Compound  System  Method  Wiberg bond index (WBI) for the B-O bond to the departing group  IAO partial charge of the central B [e]  IAO atomic charge on the departing O atom [e]  B-F Wiberg bond order (new bond)
the intermediate in the aqueous cleavage of the B-O bond of B(OH)2-OSi(OH)3 (a cluster model of borosilicate glass) by F⁻  4 further explicit waters, etchant at 1 mol/L, associative path; at this point: adduct  ωB97M-V/SMD//B3LYP-D4  0.79  0.94  -0.92  0.69